Computed values

hcp Mg (P63/mmc) was studied in r2SCAN (remark: doubtful), where its N(E) within ~0.4 eV of EF equals 0.334 states/eV per atom.

Within rSCAN, Rh is found to have a N(E) within ~0.4 eV of EF of 1.290 states/eV per atom.

Within PBE, CsCl-type AlRu is found to have a N(E) within ~0.4 eV of EF of 0.756 states/eV per atom, an intraband plasma frequency ωp (isotropic average) of 7.673 eV and a direction-averaged ρλ of 5.634 10⁻¹⁶ Ω m².

CsCl-type CuY was studied in r2SCAN, where its N(E) within ~0.4 eV of EF equals 0.598 states/eV per atom.

C2TaTi (P4/mmm) (SL with (m, n) = (1, 1)) was studied in r2SCAN, where its N(E) within ~0.4 eV of EF equals 0.278 states/eV per atom, its intraband plasma frequency ωp (isotropic average) equals 6.430 eV, its basal-plane Drude plasma energy ħω_p equals 6.423 eV, its c-axis Drude plasma frequency equals 6.443 eV, its direction-averaged ρλ equals 9.401 10⁻¹⁶ Ω m² and its product of resistivity and electron mean free path in the ab plane equals 9.471 10⁻¹⁶ Ω m².

AlRu2Ti (P4/mmm) was studied in r2SCAN, where its N(E) within ~0.4 eV of EF equals 0.550 states/eV per atom and its RuAl–RuTi mixing energy (Pm-3m endmembers as reference) equals -50.21 meV per atom.

Ba3Li (Fm-3m) was studied in PBEsol, where its N(E) within ~0.4 eV of EF equals 1.548 states/eV per atom, its Voigt–Reuss–Hill shear modulus equals 3.52 GPa, its polycrystalline Young's modulus (Hill) equals 8.83 GPa, its highest Γ-point phonon frequency of the simulation cell equals 157.5 cm⁻¹, its Poisson's ratio (Hill) equals 0.256 and its longitudinal wave speed cL in a polycrystal equals 1.725 km/s.

LaPbSn2 (P4/mmm) was studied in WC, where its N(E) within ~0.4 eV of EF equals 0.573 states/eV per atom, its Voigt–Reuss–Hill shear modulus equals 27.88 GPa, its polycrystalline Young's modulus (Hill) equals 72.35 GPa, its highest Γ-point phonon frequency of the simulation cell equals 134.5 cm⁻¹, its LaPb3–LaSn3 mixing energy (Pm-3m endmembers as reference) equals 7.768 meV per atom and its Poisson's ratio (Hill) equals 0.298.

Within LAK, AgTlY2 (Fm-3m) is found to have a N(E) within ~0.4 eV of EF of 0.697 states/eV per atom.

Nb7Au (Im-3m) was studied in PBEsol, where its N(E) within ~0.4 eV of EF equals 0.897 states/eV per atom, its Voigt–Reuss–Hill shear modulus equals 73.36 GPa, its polycrystalline Young's modulus (Hill) equals 195.5 GPa, its C11 equals 290.6 GPa, its C12 equals 147.0 GPa and its C44 equals 74.39 GPa.

Within MS2, C2TiZr (P4/mmm) is found to have a N(E) within ~0.4 eV of EF of 0.148 states/eV per atom.

Within PBE, Au (Fm-3m) is found to have a N(E) within ~0.4 eV of EF of 0.301 states/eV per atom.